DFT results

DD-r2SCAN + one-dimensional multiphonon theory with HSE06 coupling predicts that Cd incorporated on the Ga sublattice paired with Si incorporated on the Ga sublattice in wurtzite GaN (M_tot = 1 μ_B at q = +1, M_tot = 0 μ_B at q = 0) (remark: from an extrapolated curve; such values missed their lab check badly, and real capture can be far faster) has a hole capture cross-section σp at 300 K via direct multiphonon emission, defect charge q = 0 before capture of 1.2e-15 cm². HISS + one-dimensional multiphonon theory with HSE06 coupling gives Ru incorporated on the Al sublattice in 2H-AlN (M_tot = 1 μ_B at q = +2, M_tot = 0 μ_B at q = +1) (remark: from an extrapolated curve; other routes probably dominate; such values missed their lab check badly, and real capture can be far faster) a hole capture cross-section σp at 300 K via direct multiphonon emission, defect charge q = +1 before capture of 1.6e-22 cm². HSE06 + one-dimensional multiphonon theory gives Nb incorporated on the Si sublattice in beta-Si₃N₄ (M_tot = 1 μ_B at q = 0, M_tot = 2 μ_B at q = -1) (remark: from an extrapolated curve; other routes probably dominate; such values missed their lab check badly, and real capture can be far faster) a direct multiphonon electron capture cross-section at 300 K, charge state 0 of 2e-21 cm², a direct multiphonon electron capture cross-section at 150 K, charge state 0 of 1.3e-21 cm², a direct multiphonon electron capture cross-section at 450 K, charge state 0 of 3.7e-21 cm², a direct multiphonon rate coefficient for electron capture at T = 300 K into the defect with initial charge q = 0 of 2.7e-14 cm³/s and an activation energy of the electron capture cross-section near 300 K, charge state 0 of 0.03 eV. DD-r2SCAN + one-dimensional multiphonon theory with HSE06 coupling predicts that Ti incorporated on the Si sublattice paired with a vacancy on the C sublattice in 4H-SiC in P6₃mc (hk configuration, C(h) and Si(k) sites, total magnetic moment 0 μ_B for q = +2 and 1 μ_B for q = +1) (remark: such values missed their lab check badly, and real capture can be far faster) has a hole capture cross-section σp at 300 K via direct multiphonon emission, defect charge q = +1 before capture of 3.6e-21 cm². r2SCAN + one-dimensional multiphonon theory with HSE06 coupling predicts that Al incorporated on the Zn sublattice paired with a vacancy on the O sublattice in monoclinic indium gallium zinc oxide InGaZnO₄ in P2/m (cation-ordered structure, O site coordinated by 3 In + 1 Zn, average distance 2.12 Å, total magnetic moment 1 μB for q = +2 and 0 μB for q = +1, metastable configuration for q = +1) (remark: one charge is never the lowest (negative U); the pair isn't bound at some charges; near or past the s-wave limit, so it only shows fast capture; such values missed their lab check badly, and real capture can be far faster) has a direct multiphonon electron capture cross-section at 300 K, charge state +2 of 1.6e-12 cm². r2SCAN + one-dimensional multiphonon theory with HSE06 coupling predicts that Hf incorporated on the Al sublattice in alpha-Al₂O₃ (M_tot = 1 μ_B at q = 0, M_tot = 0 μ_B at q = -1) (remark: one vibration describes it poorly; such values missed their lab check badly, and real capture can be far faster) has a direct multiphonon electron capture cross-section at 300 K, charge state 0 of 1.5e-22 cm². DD-r2SCAN + one-dimensional multiphonon theory with HSE06 coupling predicts that interstitial Ta in monoclinic HfO2 in P21/c (net spin 1 μB at charge 0 and 0 μB at charge -1) (remark: such values missed their lab check badly, and real capture can be far faster) has a direct multiphonon electron capture cross-section at 300 K, charge state 0 of 1.7e-15 cm². HISS + one-dimensional multiphonon theory with HSE06 coupling predicts that a vacancy on the O sublattice paired with a vacancy on the O sublattice in β-Ga₂O₃ in C2/m (on O bonded to 3 Ga at 1.87 Å on average and O bonded to 3 Ga at 1.87 Å on average, magnetization 1 μB per cell at charge +1 and 0 μB per cell at charge 0, not the lowest-energy form at charge +1) (remark: one charge is never the lowest (negative U); the host also self-traps holes; from an extrapolated curve; depends on where the coupling is taken; such values missed their lab check badly, and real capture can be far faster) has a hole capture cross-section σp at 300 K via direct multiphonon emission, defect charge q = 0 before capture of 7.7e-19 cm². HSE06 + one-dimensional multiphonon theory gives a substitutional Se atom paired with a H interstitial defect in diamond cubic Si in Fd-3m (M_tot = 0 μ_B at q = +1, M_tot = 1 μ_B at q = 0) (remark: depends on the cell's size; from an extrapolated curve; near or past the s-wave limit, so it only shows fast capture; such values missed their lab check badly, and real capture can be far faster) a direct multiphonon electron capture cross-section at 300 K, charge state +1 of 1.8e-13 cm², a direct multiphonon electron capture cross-section at 150 K, charge state +1 of 4e-13 cm², a direct multiphonon electron capture cross-section at 450 K, charge state +1 of 1e-13 cm², a direct multiphonon rate coefficient for electron capture at T = 300 K into the defect with initial charge q = +1 of 3.7e-06 cm³/s and an activation energy of the electron capture cross-section near 300 K, charge state +1 of -0.03 eV. DD-r2SCAN + one-dimensional multiphonon theory with HSE06 coupling predicts that As on Ga's site in zinc-blende GaAs in F-43m (net spin 0 μB at charge +2 and 1 μB at charge +1) (remark: from an extrapolated curve; other routes probably dominate; such values missed their lab check badly, and real capture can be far faster) has a direct multiphonon electron capture cross-section at 300 K, charge state +2 of 2.1e-23 cm². HSE06 + one-dimensional multiphonon theory gives As incorporated on the O sublattice in alpha-quartz SiO₂ in P3₂21 (M_tot = 0 μ_B at q = +1, M_tot = 1 μ_B at q = 0) (remark: the spin is unsure; a lower state was found; such values missed their lab check badly, and real capture can be far faster) a hole capture cross-section σp at 300 K via direct multiphonon emission, defect charge q = 0 before capture of 6.4e-22 cm², a hole capture cross-section σp at 150 K via direct multiphonon emission, defect charge q = 0 before capture of 3.2e-22 cm², a hole capture cross-section σp at 450 K via direct multiphonon emission, defect charge q = 0 before capture of 1.6e-21 cm², a hole capture coefficient Cp at 300 K by direct multiphonon capture, initial charge state 0 of 3.7e-15 cm³/s and a local Arrhenius activation energy of the cross-section for capturing a hole at charge 0, near 300 K of 0.05 eV. HSE06 + one-dimensional multiphonon theory gives Cr incorporated on the Si sublattice in zinc-blende SiGe (ordered compound, not a random alloy, M_tot(q = 0) = 2 μB, M_tot(q = -1) = 3 μB) (remark: may be a broken-symmetry spin state; from an extrapolated curve; other routes probably dominate; such values missed their lab check badly, and real capture can be far faster) a direct multiphonon electron capture cross-section at 300 K, charge state 0 of 5.5e-19 cm², a direct multiphonon electron capture cross-section at 150 K, charge state 0 of 3.6e-21 cm², a direct multiphonon electron capture cross-section at 450 K, charge state 0 of 5.3e-18 cm², a direct multiphonon rate coefficient for electron capture at T = 300 K into the defect with initial charge q = 0 of 1.1e-11 cm³/s, an activation energy of the electron capture cross-section near 300 K, charge state 0 of 0.16 eV and a hole capture cross-section σp at 300 K via direct multiphonon emission, defect charge q = -1 before capture of 8.8e-20 cm².